Simulation summary

Compound, Symmetry, Method, "Theoretical smallest direct band-gap energy Eg,dir [eV]"
barium hafnium chloride (BaHfCl6), "R-3, no. 148", HSE, 5.61